Computed values

NaInHfF$_6$ (P312), +1% equibiaxial strain in (10$\bar{1}$0) | hybrid DFT (HSE06) | computed band gap 5.6 eV